DFT results

Calculations on NbMo₂O₆ (space group No. 136) with r²SCAN yield a volume of 12 Å³ per atom. Calculations on LiCu2Sn (space group P63/mmc) with r²SCAN yield a bulk modulus of 86 GPa. With r²SCAN, we obtain for Ti₃Re₂Cd (space group No. 123) a shear modulus of 69 GPa and a Young's modulus of 181 GPa. Calculations on Y₂PdIn (space group No. 225) with r²SCAN yield a net magnetic moment of 0.0 μB per atom. Calculations on Fe2Co3Ge (space group P-3m1) (face: (1 0 4)) with RPBE (remark: on (10−14)) yield a potential of zero charge in RPBE of -0.19 V and a double layer's capacitance in RPBE of 18.1 μF/cm². Calculations on Mo2O2(PO4)(P2O7) (space group P21/c) with r2SCAN+U yield a volume of 16 Å³ per atom. With r2SCAN+rVV10, we obtain for In₃₁IrTe₁₆Se₃₂ (space group No. 8) a shear modulus of 12 GPa and a Young's modulus of 29 GPa. Calculations on a neutral Ga vacancy (V_Ga) in La₄Ga₆O₁₅ (space group No. 46) (Ga-rich chemical potentials) with r²SCAN yield a formation energy of 6.7 eV. Calculations on a (0001)-oriented MAX-phase Ti₂GaC surface with r²SCAN (remark: on the Ti side of (0001), nearest to Ti) yield a transition-state energy for splitting H2 in r2SCAN of 0.07 eV. Calculations on interstitial Mn (Mnᵢ) in PdSi₆₄ (space group No. 215) with the study of a defect (r2SCAN, against HSE06's band edges) yield a defect's formation energy in mid-gap, under the growth that favours it of 1.81 eV and an interstitial's formation energy in mid-gap, from its element of 1.10 eV. Calculations on an I dopant on a Te site (I_Te) in sulphotsumoite (Bi₃Te₂S) with a hydrogen-like model (on r2SCAN+rVV10's band mass) (remark: a hydrogen-like estimate) yield a defect's donor level by HSE06, below the conduction-band bottom of 0.00 eV and a defect's deepest level by HSE06, from the nearer band edge of 0.00 eV. With r²SCAN, we obtain for a (107)-oriented Nb₅W₄ surface (space group No. 139) a work function of 4.4 eV. Calculations on Cu₄Sn₇S₁₆ (space group No. 166) with r2SCAN+rVV10 yield a density of 4.67 g/cm³, an energy above competing phases of 5 meV/atom and a cohesive energy of 3.82 eV/atom. Measurements on it find a density of 4.697 g/cm³ (trigonal, single crystal, calculated from X-ray cell). With r²SCAN, we obtain for O-Ti₂NbAl (remark: −2.83 eV and −2.50 eV on other faces) an adsorption energy of F by r2SCAN of -2.381 eV. With r2SCAN+rVV10, we obtain for LaHfSbO6 (space group P312) a shear modulus of 58 GPa and a Young's modulus of 153 GPa. With r²SCAN, we obtain for PtAlSi (space group No. 216) a net magnetic moment of 0.0 μB per atom. Calculations on Na2GaBO4 (space group I-4) with r²SCAN yield a density of 3.74 g/cm³, an energy above competing phases of 48 meV/atom and a cohesive energy of 5.02 eV/atom. Calculations on a (100)-oriented Ga₄Al₂O₉ surface (space group No. 12) with r²SCAN yield a surface energy of 0.8 J/m². With HSE, we obtain for CaMn3(P2O7)2 (space group P21/c) a calculated band gap of 5.2 eV. Calculations on a (101̄0)-oriented CuRu₂O₆ surface (space group No. 150) with r²SCAN yield a surface energy of 1.1 J/m². Calculations on Ir4Zn3Si (space group Im-3m) with r²SCAN yield a root-mean-square Fermi velocity of 8.87 10⁵ m/s, a plasma frequency along a of 6.02 eV, a plasma frequency along b of 6.02 eV and a plasma frequency along c of 6.02 eV. With r²SCAN, we obtain for the (11-20) surface of Mg2IrGa3 (space group P63/mmc) a surface energy of 1.0 J/m². Calculations on Mn₃Ga₂Al₂ (space group No. 12) with r²SCAN yield an energy of the cheapest swap of two unlike atoms of 0.04 eV. Calculations on Pt₂CdH₂ (space group No. 139) with r²SCAN yield a volume of 11 Å³ per atom. Calculations on Sc₃Hf₄N₈ (space group No. 12) with r²SCAN yield a shear modulus of 168 GPa and a Young's modulus of 403 GPa. With r2SCAN+rVV10, we obtain for Sr₂Ta₂O₇ (space group No. 36) a bulk modulus of 117 GPa. With r²SCAN, we obtain for Cd₁₅RhO₈Te₈ (space group No. 5) a volume of 24 Å³ per atom. Calculations on Cu2AlSe3 (space group Cc) with r2SCAN+rVV10 yield a density of 5.16 g/cm³, an energy above competing phases of -2 meV/atom, a cohesive energy of 3.91 eV/atom and a states at Fermi level of 0.51 per eV per atom. Calculations on LaSbS₃ (space group No. 14) with r²SCAN yield a shear modulus of 19 GPa and a Young's modulus of 47 GPa. Calculations on a (21̄1̄2)-oriented LaAlTeO₆ surface (space group No. 149) with r²SCAN yield a surface energy of 1.3 J/m². Calculations on PrGeSi (space group No. 74) with r²SCAN yield a density of 6.00 g/cm³, an energy above competing phases of 47 meV/atom and a states at Fermi level of 0.37 per eV per atom. Calculations on a (100)-oriented CuGaSnS₄ surface (space group No. 82) with r²SCAN yield a surface energy of 0.6 J/m².